{"formula": "aqueous etch step in which water breaks the Ge-H bond of SiGe (modeled as the cluster Ge(SiH3)F2-H)", "case": "neat H₂O, 3 added explicit H₂O, direct route other than the lowest-lying one located, no intermediate adduct", "xc": "PBE0-D3(BJ)/SMD//B3LYP-D4", "remark": "this method missed its lab check; ωB97M-V's barriers for Ge and SiGe are far above those from measured etch rates", "Gibbs energy barrier at 25 °C (largest rise from the reactants or any minimum reached first) [kJ/mol]": 111.4}
{"formula": "the gas-phase ion-pair formation e⁻ + GeFCl → GeF⁺ + Cl⁻ + e⁻", "xc": "B2GP-PLYP-D3(BJ)//ωB97X-D3(BJ)", "remark": "not checked against measurements", "thermochemical threshold energy at 0 K [eV]": 8.15}
{"formula": "rutile-type TiO2 with 2 substitutional Ga on the Ti sublattice and 1 vacancy on the O sublattice per 8-formula-unit cell", "case": "lowest-energy configuration in the search, zero-stress geometry, symmetry P1, a ≤ b along the parent rutile axes", "xc": "PBEsol", "remark": "the same calculation in PBEsol on the r2SCAN+rVV10 structure missed its lab check", "optical permittivity along a": 5.97, "optical permittivity along b": 6.06, "optical permittivity along c": 6.95}
{"formula": "N in place of O with additional H near the interface of amorphous SiO2 atop amorphous InGaZnO4 in model 2", "case": "1.5 Å from interface 1 on the amorphous InGaZnO4 side", "xc": "HISS", "remark": "one site in one model; a metastable level in HSE06; the passivant doesn't stay bonded at the defect; includes a wider rearrangement of the stack; an unsure charge correction; its depth differs with its charge; the same calculation in HSE06 missed its lab check", "transition level above valence band of amorphous InGaZnO4 (+2/+1) [eV]": 2.44}